First-principles data

When BaYbInF7 (#13) is calculated with r2SCAN meta-GGA (remark: the magnetic order is undecided), the net magnetic moment is 0.0 μB/atom.

We ran r²SCAN+rVV10 on LiI (Fm-3m) and found that its relative energy of the zinc-blende form is 2 meV per atom.

When Fe8Ti3O16 (#9) is calculated with r²SCAN+U, the volume is 11 Å³/atom.

We ran HSE06, with r²SCAN's spin-orbit correction on Cd3BeTe4 (#121) (light: lamp, lifetime: 1, gap: HSE06, bands: semilocal) and found that its calculated band gap in the cell is 1.73 eV.

We ran r²SCAN+U on Cu9Mg8Fe3Sb4O27 (#1) and found that its calculated least direct gap is 1.08 eV.

When Ni2GeTe5 (#194) is calculated with r²SCAN+rVV10, the net magnetic moment is 0.0 μB/atom.

When CrSiTeO7 (#2) is calculated with r²SCAN+rVV10 (remark: the magnetic order is undecided), the largest atomic moment is 2.27 μB, the magnetisation is 0.05 T and the lead of parallel spins over the best other order is -89 meV per magnetic atom.

We ran AFQMC on the volume (with the RPA's size correction and r²SCAN+rVV10's curve) on CsAgMoS4 (#82) and found that its volume by AFQMC is 27.28 Å³ per atom.

When Si2Se3 (#63) is calculated with r²SCAN+rVV10, the formation energy is -0.4 eV/atom.

When La2Tc3O9 (P-3c1) is calculated with r²SCANh, the volume is 13 Å³/atom.

We ran r²SCAN+rVV10 on Sn2GeO6 (#60) and found that its density is 6.92 g/cm³, its energy above competing phases is 29 meV/atom and its cohesive energy is 5.03 eV/atom.

We ran r²SCAN+rVV10 on YMg2O2(PO4) (#2) and found that its calculated band gap is 4.8 eV.

When SrLa3SbSe4 (#11) is calculated with r2SCAN meta-GGA, the formation energy is -2.1 eV/atom.

When Ta2S5 (#12) is calculated with HSE06 hybrid DFT, the calculated band gap is 1.0 eV.

We ran r2SCAN meta-GGA on Ta4Nb2MnFe6H3 (#155) and found that its bulk modulus is 163 GPa.

When Bi2Co2O5 (#45) is calculated with r²SCAN+U+rVV10, the formation energy is -1.3 eV/atom.

We ran r²SCAN+U on Li4Co2(PO4)F5 (Cmc21) and found that its shear modulus is 37 GPa and its Young's modulus is 94 GPa.

We ran r2SCAN meta-GGA on TlCu3Ti2S5 (#63) and found that its volume is 18 Å³/atom.

We ran r2SCAN meta-GGA on Ca3Ti3Cu4 (#176) and found that its volume is 22 Å³/atom.

When PrCuO3 (#62) is calculated with r²SCAN+U, the bulk modulus is 111 GPa.

We ran r²SCAN+U on LiMnRhO4 (#152) (remark: the magnetic order is undecided) and found that its largest atomic moment is 2.72 μB, its magnetisation is 0.32 T and its lead of parallel spins over the best other order is -1 meV per magnetic atom.

When Ag5TiS4 (#2) is calculated with r²SCAN+rVV10, the formation energy is -0.5 eV/atom.

We ran r²SCAN+U on Sr2LaCoO5 (#68) and found that its net magnetic moment is 0.0 μB/atom.

When TlRuO4 (P1) is calculated with r2SCAN meta-GGA (remark: the magnetic order is undecided), the net magnetic moment is 0.1 μB/atom.